Computed values

La₃LuCo₄Si₄ (lanthanum lutetium cobalt silicide) [I4mm, tetragonal] / DFT-r2SCAN (remark: doubtful: the cell and its end members may not have kept one structure) / energy of mixing from LaCoSi and LuCoSi in the P4/nmm structure: 21.66 meV/atom